NbP (niobium monophosphide) in I4₁md by PBEsol on rescaled r2SCAN geometries (remark: not checked against measurements) -> area-normalised bulk conductance in the ballistic limit ([100] direction, 300 K) 0.0645 ×10¹⁵ S/m²
GB diffusion of Si in fcc Al, Σ9 (221)[11̄0] symmetric tilt boundary by DFT (PBEsol) (remark: the same calculation in r2SCAN missed its lab check) -> segregation energy from the Al lattice interior, most stable bulk site as reference (negative = stable segregation) -0.20 eV
melt-quenched amorphous InGaZnO₄ (quench rate 3 K/ps), O atom (of those within 4 Å) whose 1s level changes most at an O vacancy (charge 0) by r2SCAN ΔSCF (remark: not checked against measurements; a learned potential made the glass; some sites may ionize in a larger cell; some sites include a lasting rearrangement of the glass) -> O 1s BE shift vs. the defect-free film's O mean (average of 27 sites) -0.10 eV, minimum ΔE_B(O 1s) over 27 sites, referenced to the mean for O in the defect-free film -0.78 eV, highest O 1s core-level shift among 27 sites, relative to the mean O 1s binding energy of the defect-free film 0.98 eV, intersite spread in the chemical shift of the O 1s photoelectron binding energy (1σ, 27 sites) 0.46 eV, site-averaged oxygen 1s core-electron binding energy shift (ΔCEBE) for the 3 sites bonded to 2 gallium and 2 zinc atoms, relative to the oxygen mean in the defect-free film 0.53 eV, O 1s XPS binding-energy shift from the element's average in the defect-free film (mean over the 6 sites with a bonding environment of 1 In, 1 Ga and 1 Zn) -0.40 eV
formation of CH₃CH* and an adsorbed hydrogen atom from C₂H₅* on silicon-terminated C49-type TiSi₂(021) (Miller indices for a < c < b) by rev-vdW-DF2 (remark: not checked against measurements) -> reaction energy for separately adsorbed reactants and products 0.48 eV